optB86b-vdW on r2SCAN geometries predicts that Ag migration by the vacancy mechanism in TaN in P-62m (on Ta's site, paired with a vacancy of Ta) (remark: not checked against measurements; may not be converged with the cell's size) has a solute-vacancy binding energy (positive if they attract) of 0.20 eV.
PBEsol on r2SCAN geometries predicts that Y diffusion via vacancies in IrO₂ in P4₂/mnm, #136 (Ir-site substitutional–vacancy pair, vacancy also on the Ir site) (remark: not checked against measurements; a structure wasn't relaxed in its final electronic state) has a solute-vacancy binding energy (positive if they attract) of 0.37 eV.
PBEsol on r2SCAN geometries predicts that Cd diffusion via vacancies in RuAl in Pm-3m, #221 (Al-site substitutional–vacancy pair, vacancy also on the Al site) (remark: not checked against measurements; a structure wasn't relaxed in its final electronic state; the vacancy wasn't relaxed in its final electronic state; in the lowest pair an atom of Ru has filled the Al vacancy and left its own site empty) has a solute-vacancy binding energy (positive if they attract) of 0.56 eV.
RPBE on r2SCAN geometries predicts that Na diffusion via vacancies in Ti₂CN in I4₁/amd, #141 (alloy with ordered site occupancy, diffusing atom at a Ti lattice site, forming a pair with a missing Ti atom) (remark: not checked against measurements) has a solute-vacancy binding energy (positive if they attract) of -0.06 eV.
RPBE on r2SCAN geometries predicts that Ru diffusion via vacancies in TiSi₂ in Cmcm, #63 (substituting for Ti, with an Ti vacancy partner, cell setting a < c < b) (remark: not checked against measurements) has a solute-vacancy binding energy (positive if they attract) of 0.10 eV.
optB86b-vdW on r2SCAN geometries gives Ir diffusion via vacancies in NbC in Fm-3m, #225 (C-site substitutional–vacancy pair, vacancy also on the C site) (remark: not checked against measurements) a solute-vacancy binding energy (positive if they attract) of 0.02 eV.
PBEsol on r2SCAN geometries predicts that Ca diffusion via vacancies in Mo₂C in Pbcn, #60 (substituting for Mo, with an Mo vacancy partner, cell setting a < c < b) (remark: not checked against measurements) has a solute-vacancy binding energy (positive if they attract) of 1.25 eV.
PBEsol on r2SCAN geometries predicts that Co diffusion via vacancies in RuSi in Pm-3m, #221 (Ru-site substitutional–vacancy pair, vacancy also on the Ru site) (remark: not checked against measurements) has a solute-vacancy binding energy (positive if they attract) of 0.23 eV.
r2SCAN predicts that Cd migration by the vacancy mechanism in Ti2AlC in P63/mmc (on Al's site, paired with a vacancy of Al) (remark: not checked against measurements) has a solute-vacancy binding energy (positive if they attract) of 0.12 eV.
PBEsol on r2SCAN geometries predicts that Ir diffusion via vacancies in ZrN in Fm-3m, #225 (N-site substitutional–vacancy pair, vacancy also on the N site) (remark: not checked against measurements) has a solute-vacancy binding energy (positive if they attract) of 0.03 eV.
RPBE on r2SCAN geometries gives Sc diffusion via vacancies in HfN in Fm-3m, #225 (Hf-site substitutional–vacancy pair, vacancy also on the Hf site) (remark: not checked against measurements) a solute-vacancy binding energy (positive if they attract) of 0.00 eV.
optB86b-vdW on r2SCAN geometries predicts that Zr diffusion via vacancies in Ni₂Al₃ in P-3m1, #164 (Al-site substitutional–vacancy pair, vacancy also on the Al site) (remark: not checked against measurements; the host rearranges differently round the pair and the lone vacancy; in the lowest pair an atom of Ni has filled the Al vacancy and left its own site empty) has a solute-vacancy binding energy (positive if they attract) of 0.93 eV.
PBEsol on r2SCAN geometries predicts that Cr diffusion via vacancies in NiAl in Pm-3m, #221 (Ni-site substitutional–vacancy pair, vacancy also on the Ni site) (remark: not checked against measurements) has a solute-vacancy binding energy (positive if they attract) of 0.10 eV.
r2SCAN gives Ir diffusion via vacancies in RhAl in Pm-3m, #221 (Rh-site substitutional–vacancy pair, vacancy also on the Rh site) (remark: not checked against measurements) a solute-vacancy binding energy (positive if they attract) of 0.09 eV.
PBEsol on r2SCAN geometries predicts that Pt diffusion via vacancies in TiSi in Pnma, #62 (substituting for Ti, with an Ti vacancy partner, cell setting b < c < a) (remark: not checked against measurements) has a solute-vacancy binding energy (positive if they attract) of 0.51 eV.
r2SCAN predicts that Fe diffusion via vacancies in CoSi₂ in Fm-3m, #225 (Co-site substitutional–vacancy pair, vacancy also on the Co site) (remark: not checked against measurements) has a solute-vacancy binding energy (positive if they attract) of 0.09 eV.